At the rev-vdW-DF2//r2SCAN+rVV10 level, the etch step (*O)2Si(OH)2 + H2O(g) + H2O(g) → (*O)Si(OH)3 + *OH + H2O(g) (H2O breaking the Si-O back bond, with a second H2O as the proton's relay) on amorphous SiO2 surface with 4.1 OH nm⁻² (at a site where one Si atom starts bonded to O at 1.60, O at 1.63, O at 1.64, O at 1.64 Å, 1.45 nm² cell) (remark: not checked against measurements; one patch of a glass that a learned potential made; one site of one small amorphous model; the surface is metastable, as it has a lower form) shows a total adsorption energy of both molecules before reaction, negative if bound of -1.25 eV.